| Crystal | Case | Functional | Remark | Total spin moment in charge state +2 [μ_B] | Shortest N–Si separation across the vacancy, charge state +2 [angstrom] |
|---|---|---|---|---|---|
| a Si vacancy near the interface of Si3N4 on Si(111) | 0.7 Å into the Si from interface 1, at a site bonded to 1 N + 3 Si | HSE06 | one site in one model; the defect moves or rebonds away from this site | 0.00 | 1.88 |